hybrid DFT (HSE06) predicts that RbK2ScCl6 (R-3, #148) (+1.5% uniaxial strain along [11-20], other dimensions held) has a computed lowest direct bandgap of 5.886 eV. DFT (PBEsol) gives La2Mn4Al3GaC2 (I4mm, #107) a density of states within about 0.4 eV of the Fermi energy of 0.593 states/eV per atom, a DOS spin polarization near EF of -18.01 %, a Hill-averaged shear modulus GH of 102.9 GPa, an E_VRH of 248.0 GPa, a maximum zone-centre vibrational frequency of the computational cell of 633.5 cm-1 and a maximum local spin moment of 0.877 Bohr magnetons. optB86b-vdW+SOC gives NbCoGa2 (P4/mmm, #123) (-3% uniaxial strain along [100]) a computed band-gap energy of 0.0 eV. MS-B86bl predicts that RuAsO4 (I41md, #109) has a density of states within about 0.4 eV of the Fermi energy of 0.376 states/eV per atom. EAM (force field) gives Co3Ag2Al (C2/m, #12) (remark: without LO-TO splitting) a highest phonon wavenumber at q = 0 (without LO–TO splitting) of 299 cm-1. DFT (LDA) gives Ti2TaMo2 (R-3m, #166) (remark: doubtful: it includes the strain energy of another functional's geometry) a formation energy per atom of -0.1 eV/atom. hybrid DFT (HSE06) gives MgCdSTe (Pmm2, #25) (-4.5% biaxial strain in the (001) plane) a computed band-gap energy of 1.6 eV. PET-OMat-S+D3(BJ) (machine-learned potential) predicts that K2CdSnS4 (I-4, #82) has a lowest ω_opt(Γ) (< 0 if imaginary) of 54.91 cm-1. DFT (r2SCAN) predicts that ScLiO2 (R-3m, #166) has a density ρ of 2.770 g cm⁻³, a mean NN distance of 1.859 angstrom, a cell length a of 3.203 angstrom, a unit-cell parameter c of 16.98 angstrom and a mean distance between the lithium site and the 2 closest atoms of 1.768 angstrom. DFT (PBEsol) gives LiGePSe (R3m, #160) (remark: doubtful: the gap is so narrow that the bands may be crossed or inverted) a computed band-gap energy of 0.0 eV. HISS predicts that ordered In0.5Ga0.5As (Cm, #8) has a V/N of 25 Å^3/atom. vdW-DF3-opt2 gives CuBr3 (R-3m, #166) a V/N of 26 Å^3/atom. G0W0+BSE predicts that KInC2O6 (R-3, #148) has an exciton binding energy (lowest direct state) of 1.926 eV, an optical gap (lowest bright exciton) of 6.825 eV and an index of refraction at 589 nm (excitons included) of 1.634. TM gives Ge2Si (Imm2) (remark: doubtful: the cell isn't fully relaxed) a computed band-gap energy of 0.4 eV. DFT (r2SCAN) gives Ge2SiN4 (Imma, #74) (remark: without LO-TO splitting) a highest phonon wavenumber at q = 0 (without LO–TO splitting) of 902 cm-1. r2SCAN+D3(BJ) gives Ti4AsPS4 (P2/m, #10) a density of states within about 0.4 eV of the Fermi energy of 0.520 states/eV per atom, a maximum zone-centre vibrational frequency of the computational cell of 403.8 cm-1 and a mixing energy relative to Ti2PS2 and Ti2AsS2 in the R-3m structure of 2.411 meV/atom. rev-vdW-DF2 gives TiPtSi (P-62m, #189) a formation energy per atom of -0.9 eV/atom. HLE16 predicts that Li6PO5I (F-43m, #216) has a computed lowest direct bandgap of 6.693 eV. PET-OMat-S (machine-learned potential) gives TiV2Sb (Ama2, #40) a V/N of 16 Å^3/atom. DFT (r2SCAN) predicts that AgCoSe2 (C2/m, #12) has a V/N of 20 Å^3/atom. HSE12 gives AgAlSiSe4 (I-4, #82) a computed band-gap energy of 3.2 eV. HISS predicts that WNi4 (R-3m, #166) (on the lattice of WPd4) has a net magnetic moment μ of 0.8 μ_B/atom. optB86b-vdW+U+SOC gives Ba2PdPtGe6 (Amm2, #38) a density of states within about 0.2 eV of the Fermi energy of 0.341 states/eV per atom. PET-OMAD-S (machine-learned potential) predicts that YAgSn (P-6m2, #187) has a formation energy per atom of -0.6 eV/atom. DFT (PBEsol) gives CdLaZnIn2 (I-4m2, #119) a V/N of 24 Å^3/atom. As measured, Cu0.75Ni0.25 (alloy, Fm-3m) has a band gap of 0 eV (metallic, no gap). PBEsol+DMFT predicts that NiCu3 (Pm-3m, #221) has a computed band-gap energy of 0.0 eV. DFT (LDA) predicts that Ni2AuSn (Fm-3m, #225) has a lowest ω_opt(Γ) (< 0 if imaginary) of 140.4 cm-1. DFT (PBEsol) gives cubic Na3Sb (Fm-3m, #225) (+1% uniaxial strain along [001]) an energy difference ΔE with respect to the unstrained lattice of 0.004 meV/atom and an axial stress under uniaxial loading (tensile positive) of 0.088 GPa. DFT (r2SCAN) predicts that NbVW (P-3m1) has a density of states within about 0.2 eV of the Fermi energy of 1.107 states/eV per atom. LAK gives ScHf5 (P-62m, #189) a V/N of 24 Å^3/atom. PET-OMat-S (machine-learned potential) gives Rb2SnH6 (Fm-3m, #225) a formation energy per atom of 0.0 eV/atom. TASK predicts that Ti2Pd2GeSi (R3m, #160) (+2.4% biaxial strain in the (0001) plane) has a computed lowest direct bandgap of 1.355 eV.